compound, symmetry, case, method, remark, result
HfZrO4, Pc, "La on Hf's site, net spin 2 μB at charge +1 and 1 μB at charge 0", HSE06, the same atoms are lower as another defect; such values missed their lab check, "effective harmonic phonon energy of the q = +1 potential energy curve in the +1/0 configuration coordinate diagram 27 meV; energy released on relaxing charge state 0 from the equilibrium geometry of charge state +1 to its own 1.42 eV; HR factor, q = 0, starting at the q = +1 geometry 41; effective harmonic phonon energy of the q = 0 potential energy curve in the +1/0 configuration coordinate diagram 30 meV; PL FWHM (0 K, electron capture, initial charge +1) 0.58 eV"
m-zirconium oxide, -, "Zr-site Pt, spin state with total moment 2 μB for defect charge +2 and 1 μB for defect charge +1", HSE06, the same atoms are lower as another defect; such values missed their lab check, "effective harmonic phonon energy of the q = +2 potential energy curve in the +2/+1 configuration coordinate diagram 38 meV; energy released on relaxing charge state +1 from the equilibrium geometry of charge state +2 to its own 0.82 eV; HR factor, q = +1, starting at the q = +2 geometry 18; effective harmonic phonon energy of the q = +1 potential energy curve in the +2/+1 configuration coordinate diagram 38 meV; PL FWHM (0 K, electron capture, initial charge +2) 0.51 eV"